Within optB88-vdW, a (001)-oriented film of LaPd4Sn6 (around 10 Å in thickness, indices relative to the ordered structure's axes, outermost Sn exchanged for Pb) is found to have a D(E) averaged from about 0.2 eV below to about 0.2 eV above EF of 0.467 states/eV per atom. Within optB88-vdW, the neutral S self-interstitial in Hf4S9SeZr (space group P3m1, no. 156) (45-atom cell, chemical potentials of the pure elements) (remark: doubtful: it includes the strain energy of another functional's geometry) is found to have an E_form of 1.23 eV. Within r2SCAN, the neutral Rh self-interstitial in As3Ca2Rh4Ti (space group P-4m2, no. 115) (30-atom cell, chemical potentials of the pure elements) is found to have an E_form of 1.41 eV. The (11-20) surface plane of GeNbPt (space group P-6m2, no. 187) (slab thickness = 12.9 Å) was studied in PBEsol, where its workfunction equals 4.76 eV. Within PBEsol, the (010) surface of Ba2MgAl2As4 (space group C2/m) (6.1 Å film) (remark: doubtful: the cell's symmetry or starting geometry may have kept it from a lower structure) is found to have a workfunction of 3.47 eV. Within HSE06, a neutral Mg monovacancy (site 3 of 5) in InMg14Sn (space group P4/mmm, no. 123) (32-atom simulation cell) is found to have a D(E) averaged from about 0.4 eV below to about 0.4 eV above EF of 0.355 states/eV per atom. BiCoLa4Sb (space group Amm2, no. 38) was studied in PBEsol, where its D(E) averaged from about 0.4 eV below to about 0.4 eV above EF equals 0.705 states/eV per atom, its VRH shear modulus G equals 23.52 GPa, its E_VRH equals 61.35 GPa, its highest Gamma-point phonon wavenumber of the calculated cell equals 150.9 cm⁻¹, its enthalpy of mixing ΔH_mix from the Cmmm end members La4CoBi2 and La4CoSb2 equals 0.611 meV/atom and its Poisson's ratio (Voigt–Reuss–Hill average) equals 0.304. Within HSE06, a Co-on-Ge substitution in yttrium oxyorthogermanate (space group C2/c, no. 15) (substitution level 1/4) (remark: doubtful: it includes the strain energy of another functional's geometry) is found to have an energy of substitution of 3.38 eV. Within r2SCAN, Ni2AuGa (space group Pmma) is found to have a D(E) averaged from about 0.2 eV below to about 0.2 eV above EF of 0.509 states/eV per atom. Within HSE12, the (11-20) surface plane of Au3Bi3In4 (space group P3m1, no. 156) (slab thickness = 4.4 Å) (remark: doubtful) is found to have a calculated lowest direct bandgap of 0.479 eV. Cr2Co5Ni (space group I4/mmm) was studied in PBEsol (remark: doubtful), where its D(E) averaged from about 0.4 eV below to about 0.4 eV above EF equals 1.161 states/eV per atom, its degree of spin polarisation around EF equals -50.98 %, its VRH shear modulus G equals 159.5 GPa, its E_VRH equals 388.6 GPa, its maximum spin magnetic moment on a single atom equals 1.552 μB and its enthalpy of mixing ΔH_mix from the Pm-3m end members CrNi3 and CrCo3 equals 6.411 meV/atom. Within PBEsol, the (100) surface plane of BeCd3Te4 (space group I-42m, no. 121) (slab thickness = 12.5 Å) is found to have a surface formation energy of 0.72 J/m². Within LDA, the (11-20) surface plane of KS2Sc (space group R-3m, no. 166) (slab thickness = 5.7 Å) is found to have an ionization potential (IP) of 4.49 eV. A Cu-on-Ag substitution in AgMnSe4Sn (space group Imma, no. 74) (substitution level 1/4) was studied in PBEsol, where its unit-cell edge length a equals 7.495 Å, its length of lattice vector b equals 7.750 Å, its unit-cell edge length c equals 10.85 Å, its average distance from the impurity site to the 4 nearest atoms equals 2.421 Å and its ΔV/V (per-atom volumes) equals -1.663 %. Within SCAN+rVV10, the (110) surface of IrCoGe2 (space group Fm-3m) (8.5 Å film) is found to have a workfunction of 4.86 eV. A Mn-on-Zr substitution (next to 6 Hf and 6 Zr) in HfZr2 (space group P-62m, no. 189) (substitution level 1/24) was studied in r2SCAN, where its D(E) averaged from about 0.4 eV below to about 0.4 eV above EF equals 0.922 states/eV per atom, its degree of spin polarisation around EF equals 3.70 %, its net magnetic moment of the simulation cell (spin only) equals 4.752 μB and its maximum spin magnetic moment on a single atom equals 4.233 μB.